With PET-MAD-S 1.6 (machine-learned potential), we obtain for Y2Nb2N4SeS [P-6m2] (1 + 1 superlattice) a heat of formation of -1.60 eV per atom.
Calculations on the hafnium niobium nickel silicide Hf2NbNiSi4 [#6] with PBEsol yield a calculated band gap E_g of 0.00 eV.